Al4NiRu2Ir (Pmm2)
functional: r2SCAN
mean density of states in a window of roughly ±0.2 eV centred on E_F: 0.195 states/eV per atom